First-principles data

Compound & Space group & Case & Theory & Result & observed \\
\hline
Lu$_2$SnN & P6$_3$/mmc, No. 194 & - & DFT (PBEsol) & volume 18.5 Å³/atom & - \\
SrAcGaTiO$_6$ & P4$_2$/mmc, No. 131 & - & PBE0 & electronic permittivity 4.45; lowest optical vibration at Γ -69 cm⁻¹; highest vibration at Γ, with the longitudinal shift 811 cm⁻¹ & - \\
SrSc$_3$Te$_6$ & C2/m, No. 12 & - & DFT (PBEsol) & bulk modulus 27 GPa & - \\
HgSn2Ge4SiAs2 & I-4m2 & - & r2SCAN meta-GGA & shear modulus 33 GPa; Young's modulus 85 GPa & - \\
CaCoN & P42/mmc & (001) surface & r2SCAN meta-GGA & surface energy 1.37 J/m2 & - \\
potassium hexafluoroplumbate & P$\bar{3}$m1, No. 164 & - & r2SCAN0 & electronic permittivity 2.09; lowest optical vibration at Γ -59 cm⁻¹; highest vibration at Γ, with the longitudinal shift 558 cm⁻¹ & - \\
AgSbTe2 & P-421m & - & r2SCAN+rVV10 & energy of formation -0.05 eV/atom & AgSbTe2 (Fm-3m): formation enthalpy -44.5 kJ/mol (298 K, EMF) \\
NdTa$_2$O$_6$ & Pmma, No. 51 & - & r2SCAN meta-GGA & energy of formation -3.25 eV/atom & - \\
indium monosulfide & R3m, No. 160 & - & r2SCAN meta-GGA & net moment 0.00 μB/atom & - \\
ScAsS & P3m1, No. 156 & spin-orbit: if heavy & r2SCAN with the coupling to phonons & Sommerfeld coefficient γ in r2SCAN, with any correction for spin-orbit coupling 3.35 mJ/(mol K²) & - \\
Mg$_6$SeS$_5$ & C2/m, No. 12 & - & HSE06 hybrid DFT & lattice thermal conductivity in its best direction at 300 K by the Boltzmann equation in HSE06 6.33 W/(m K) & - \\
Ga$_3$Si$_2$As$_3$ & R3m, No. 160 & - & r2SCAN meta-GGA & net moment 0.00 μB/atom & - \\
Ca$_3$Ta$_4$O$_{12}$F$_2$ & R$\bar{3}$m, No. 166 & - & r2SCAN meta-GGA & energy of formation -3.41 eV/atom & - \\
gallium monoxide & Pbca, No. 61 & temperature: 300 & r2SCAN meta-GGA & lattice thermal conductivity along c at 300 K by the Boltzmann equation in r2SCAN 25.41 W/(m K) & - \\
MgAlBiTe & R3m, No. 160 & - & G0W0@r2SCAN (with r2SCAN's spin-orbit coupling added) & calculated least direct gap by G0W0 with spin-orbit coupling 0.77 eV; calculated excess of the least direct gap over the band gap by G0W0 with spin-orbit coupling 0.00 eV & - \\
CdZn3Mn4S8 & Cmm2 & - & r2SCAN meta-GGA & largest atomic moment 4.14 μB; magnetisation 0.00 T; lead of parallel spins over the best other order -153 meV per magnetic atom & - \\